Calculated properties

Compound & Symmetry & Method & Pressure derivative of the highest mode frequency [cm-1/GPa] & −∂ln ν/∂ln V for the topmost phonon mode & Smallest Gruneisen parameter of phonon modes at 50 cm-1 and above & K [GPa] \\
\hline
Na₄MgSi₂Se₆ & C2, monoclinic & r²SCAN & 6.8 & 0.40 & 0.33 & 31 \\
monoclinic bismuth chromite & - & r2SCAN+U & 6.7 & 1.33 & -1.04 & 139 \\
Ga₂SiSe & I4̄2d, tetragonal & r²SCAN & 6.3 & 0.98 & -0.8 & 64 \\
calcium pyrotantalate & Fd3̄m, cubic & r²SCAN & 5.7 & 1.03 & -0.83 & 164 \\
Nb₂CS MAX phase & P6₃/mmc, hexagonal & r²SCAN & 3.6 & 1.10 & 0.78 & 195 \\
La₃YO₆ (lanthanum yttrium oxide) & Ia3̄, cubic & r²SCAN & 5.9 & 1.37 & -0.7 & 123 \\
ordered Ga₀.₇₅Al₀.₂₅N & Pm, monoclinic & r²SCAN & 4.5 & 1.26 & -0.3 & 201 \\
Pd₅Cu₅B₂ (palladium copper boride) & F4̄3m, cubic & r²SCAN & 5.6 & 1.86 & 1.4 & 188 \\